Simulation summary

At the DFT-PBEsol level, the (001) surface of rock-salt ThN (space group Fm-3m) (15.4 Å film) shows a density of states within about 0.2 eV of the Fermi energy of 0.459 states/eV per atom.
According to DFT-r2SCAN, Zr3Au3Cu2 (space group P-62m, #189) has a density of states within about 0.2 eV of the Fermi energy of 0.933 states/eV per atom.
According to LDA (VWN), the (0001) CoPt2Al4 surface (space group R-3m, #166) (t_film = 20.3 Å) (remark: doubtful: the average over energy may be far from the value at the Fermi level itself, and can even change the other way) has a density of states within about 0.2 eV of the Fermi energy of 0.174 states/eV per atom.
According to vdW-DF2, the (11-20) surface of Hf4CN3 (space group P-3m1) (7.9 Å film) has a density of states within about 0.2 eV of the Fermi energy of 0.515 states/eV per atom.
According to DFT-HSE06, the (11-20) Cr2AlC surface (space group R-3m, #166) (t_film = 4.2 Å) has a density of states within about 0.2 eV of the Fermi energy of 0.240 states/eV per atom, a degree of spin polarisation around EF of 0.71 % and a largest local spin magnetic moment μ_spin of 2.934 μB.
At the optPBE-vdW level, a (100) surface slab of LaPdSb2 (thickness ~9 Å, Sn replacing the outermost Sb atoms) (remark: doubtful) shows a density of states within about 0.2 eV of the Fermi energy of 0.504 states/eV per atom.
At the r²SCAN+D3(BJ)+SOC level, an atomically thin sheet of NbSn2PtS8 (space group P2/m, #10) (1L) (remark: doubtful) shows a density of states within about 0.2 eV of the Fermi energy of 0.289 states/eV per atom.
At the TM level, SrPt2InSb (space group P2_1/m, #11) shows a density of states within about 0.2 eV of the Fermi energy of 0.527 states/eV per atom.
According to DFT-HSE06, CaAuZn2 (space group Cmcm, #63) has a density of states within about 0.2 eV of the Fermi energy of 0.466 states/eV per atom.
At the HSE03 level, the (110) Au8Ge surface (space group I4/mmm, #139) (t_film = 12.3 Å) shows a density of states within about 0.2 eV of the Fermi energy of 0.238 states/eV per atom.
At the rVV10 level, an atomically thin sheet of V3CrSe8 (space group R-3m, #166) (N = 2 layers) shows a density of states within about 0.2 eV of the Fermi energy of 0.671 states/eV per atom, a degree of spin polarisation around EF of -36.96 % and a largest local spin magnetic moment μ_spin of 2.289 μB.
At the DFT-HSE06 level, the (11-20) PtPd3 surface (space group P-6m2, #187) (t_film = 6.8 Å) shows a density of states within about 0.2 eV of the Fermi energy of 1.098 states/eV per atom.
At the DFT (LDA) level, the (110) surface of V2NiCu (space group P4/mmm) (8.8 Å film) shows a density of states within about 0.2 eV of the Fermi energy of 1.172 states/eV per atom.
According to DFT (LDA), the (110) La2Ni3Si2 surface (space group C2/m, #12) (t_film = 10.4 Å) has a density of states within about 0.2 eV of the Fermi energy of 0.770 states/eV per atom.
At the r²SCAN+rVV10 level, Hf2NiSi2 (space group C2/m, #12) shows a density of states within about 0.2 eV of the Fermi energy of 0.507 states/eV per atom.
According to DFT (LDA), the (100) HfZrNb2Si2 surface (space group I4mm, #107) (t_film = 7.6 Å) has a density of states within about 0.2 eV of the Fermi energy of 1.180 states/eV per atom.
According to DFT-HSE06, the (110) CaCuO2 surface (space group Cmmm, #65) (t_film = 13.5 Å) has a density of states within about 0.2 eV of the Fermi energy of 0.177 states/eV per atom.
At the DFT-PBEsol level, a (110) surface slab of AuBi (thickness ~10 Å, Ag replacing the outermost Au atoms) shows a density of states within about 0.2 eV of the Fermi energy of 0.590 states/eV per atom.
At the DFT-r2SCAN level, a (100) film of V4Rh5 (about 8 Å thick ({110} on the underlying cubic axes)) shows a density of states within about 0.2 eV of the Fermi energy of 1.206 states/eV per atom.
According to DFT-r2SCAN, the (110) Ti2FePt surface (space group P4/mmm, #123) (t_film = 6.0 Å) has a density of states within about 0.2 eV of the Fermi energy of 0.646 states/eV per atom.
According to DFT-r2SCAN, PuSbTe (space group P4/nmm, #129) has a density of states within about 0.2 eV of the Fermi energy of 0.486 states/eV per atom, a degree of spin polarisation around EF of 55.57 % and a largest local spin magnetic moment μ_spin of 4.864 μB.
At the SCAN+rVV10 level, Li2UN2 (space group P-3m1, #164) shows a density of states within about 0.2 eV of the Fermi energy of 0.841 states/eV per atom, a degree of spin polarisation around EF of 99.56 % and a largest local spin magnetic moment μ_spin of 1.958 μB.
According to DFT-PBEsol, the (101) surface of Zr2Nb2Pd (space group I4/mmm) (13.1 Å film) has a density of states within about 0.2 eV of the Fermi energy of 1.001 states/eV per atom.
According to r²SCAN+SOC, the (11-20) Zr3C2 surface (space group R-3m, #166) (t_film = 5.0 Å) has a density of states within about 0.2 eV of the Fermi energy of 0.707 states/eV per atom.
According to DFT-r2SCAN, a (100) surface slab of YbCuSb2 (roughly 13 angstroms thick) has a density of states within about 0.2 eV of the Fermi energy of 1.111 states/eV per atom.
At the DFT-HSE06 level, the (001) surface of PuSb (space group Fm-3m) (12.3 Å film) shows a density of states within about 0.2 eV of the Fermi energy of 0.119 states/eV per atom, a degree of spin polarisation around EF of 72.36 % and a largest local spin magnetic moment μ_spin of 4.882 μB.
According to DFT-PBEsol, a (010) surface slab of NbW2Mo (film thickness ~9 Å, plane indexed on the ordered lattice, Co replacing the outermost Mo atoms) (remark: doubtful) has a density of states within about 0.2 eV of the Fermi energy of 1.057 states/eV per atom.
At the r²SCAN+D3(BJ) level, a sheet of NbWMoSe6 (space group Cm) (1 layer) shows a density of states within about 0.2 eV of the Fermi energy of 0.472 states/eV per atom.
According to SG4, the (10-10) CaPtSn surface (space group P-62m, #189) (t_film = 12.7 Å) has a density of states within about 0.2 eV of the Fermi energy of 0.505 states/eV per atom.
At the HISS+SOC level, the (100) SrAgAl2Si surface (space group Imm2, #44) (t_film = 6.3 Å) (remark: doubtful) shows a density of states within about 0.2 eV of the Fermi energy of 0.429 states/eV per atom.
According to MVS, the (110) GaSnBi surface (space group I4mm, #107) (t_film = 12.2 Å) (remark: doubtful) has a density of states within about 0.2 eV of the Fermi energy of 0.405 states/eV per atom.
According to DFT-r2SCAN, the (100) YMn2Ge2 surface (space group I4/mmm, #139) (t_film = 7.8 Å) has a density of states within about 0.2 eV of the Fermi energy of 0.462 states/eV per atom, a degree of spin polarisation around EF of -27.82 % and a largest local spin magnetic moment μ_spin of 4.012 μB.